First-principles data

r2SCAN meta-GGA gives a (301)-oriented surface of WBe$_{12}$ (space group I4/mmm) an E$_{surf}$ of 2.63 J m⁻². r2SCAN meta-GGA gives a (111)-oriented surface of malanite (CuPt$_{2}$S$_{4}$) (different surface termination) an E$_{surf}$ of 0.57 J m⁻². r2SCAN+rVV10 predicts that a (211)-oriented surface of B2 ZrRh has an E$_{surf}$ of 1.92 J m⁻². r2SCAN+rVV10 gives a (101)-oriented surface of defect chalcopyrite HgAl$_{2}$Se$_{4}$ (remark: may be polar) an E$_{surf}$ of 0.56 J m⁻². r2SCAN+rVV10 gives a (11-1)-oriented surface of HgCdO$_{2}$ (space group C2/m) an E$_{surf}$ of 0.63 J m⁻². DFT (PBE) predicts that a (11-20)-oriented surface of KZnSb (space group P6$_{3}$/mmc) has an E$_{surf}$ of 0.38 J m⁻². r2SCAN+rVV10 gives a (100)-oriented surface of RbNbO$_{3}$ (space group P-1) an E$_{surf}$ of 0.31 J m⁻². r2SCAN+rVV10 predicts that a (11-1)-oriented surface of Cs$_{2}$Ag$_{3}$Te$_{2}$F (space group C2/m) has an E$_{surf}$ of 0.37 J m⁻². r2SCAN+rVV10 predicts that a (10-10)-oriented surface of YH$_{3}$ (space group P6$_{3}$/mmc) has an E$_{surf}$ of 0.90 J m⁻². r2SCAN+D4 predicts that a (001)-oriented surface of Zn$_{2}$SiSb$_{2}$I$_{2}$ (space group P-4m2) has an E$_{surf}$ of 0.09 J m⁻². r2SCAN meta-GGA gives a (112)-oriented surface of BaRhGe$_{3}$ (space group I4mm) an E$_{surf}$ of 0.84 J m⁻². r2SCAN+rVV10 predicts that the (100) surface of CuFeS2 (space group I-42d) has an E$_{surf}$ of 0.85 J m⁻². r2SCAN+rVV10 predicts that a (111)-oriented surface of RbBaPt$_{4}$ (space group F-43m) has an E$_{surf}$ of 1.11 J m⁻². r2SCAN+rVV10 predicts that a (10-12)-oriented surface of LaPdBi (space group P6$_{3}$mc) has an E$_{surf}$ of 0.97 J m⁻². r2SCAN meta-GGA predicts that a (110)-oriented surface of TaGa$_{4}$ (space group Im-3m) (different surface termination) has an E$_{surf}$ of 0.98 J m⁻². r2SCAN+rVV10 predicts that a (112)-oriented surface of SrS$_{2}$ (space group I4/mcm) (different surface termination) has an E$_{surf}$ of 0.73 J m⁻². r2SCAN meta-GGA predicts that a (111)-oriented surface of cubic SrF$_{2}$ (space group Fm-3m) has an E$_{surf}$ of 0.44 J m⁻². As measured, it has a surface energy of 0.43 J/m² (single crystal, (111) face, cleavage). r2SCAN+rVV10 gives a (001)-oriented surface of GaZrS (space group P4/nmm) an E$_{surf}$ of 0.71 J m⁻². DFT (PBE) predicts that a (221)-oriented surface of B2 MgHg has an E$_{surf}$ of 0.57 J m⁻². DFT (PBE) gives a (001)-oriented surface of ThNi$_{2}$ (space group P4/nmm) (without spin polarization) an E$_{surf}$ of 0.80 J m⁻². r2SCAN meta-GGA predicts that a (10-11)-oriented surface of Zr$_{5}$Ga$_{4}$ (space group P6$_{3}$/mcm) has an E$_{surf}$ of 1.79 J m⁻². r2SCAN meta-GGA gives a (0001)-oriented surface of LaCu$_{3}$Zn$_{2}$ (space group P6/mmm) an E$_{surf}$ of 1.27 J m⁻². r2SCAN+rVV10 gives a (21-30)-oriented surface of wurtzite LaN an E$_{surf}$ of 0.99 J m⁻². r2SCAN meta-GGA predicts that the (001) surface of PrNiGe (space group P4/nmm) (no spin) has an E$_{surf}$ of 0.53 J m⁻². r2SCAN meta-GGA gives a (11-20)-oriented surface of Sc$_{2}$SnC (space group P6$_{3}$/mmc) an E$_{surf}$ of 1.54 J m⁻². r2SCAN meta-GGA predicts that a (100)-oriented surface of LiPbF$_{3}$ (space group Pm-3m) (remark: may be polar) has an E$_{surf}$ of 1.33 J m⁻². r2SCAN+rVV10 predicts that a (100)-oriented surface of half-Heusler ThRhSb has an E$_{surf}$ of 1.32 J m⁻². r2SCAN+rVV10 gives a (111)-oriented surface of ScAu$_{2}$In (space group Fm-3m) an E$_{surf}$ of 1.34 J m⁻². r2SCAN meta-GGA gives the (111) surface of Tl2Ta2O7 (space group Fd-3m) an E$_{surf}$ of 1.02 J m⁻². r2SCAN meta-GGA predicts that a (10-13)-oriented surface of ZrCuGa (space group P6$_{3}$/mmc) has an E$_{surf}$ of 1.73 J m⁻². r2SCAN meta-GGA gives a (201)-oriented surface of LaPd$_{2}$Ga (space group Pnma) an E$_{surf}$ of 1.13 J m⁻². r2SCAN meta-GGA gives a (111)-oriented surface of C15 LaRh$_{2}$ (space group Fd-3m) an E$_{surf}$ of 1.56 J m⁻².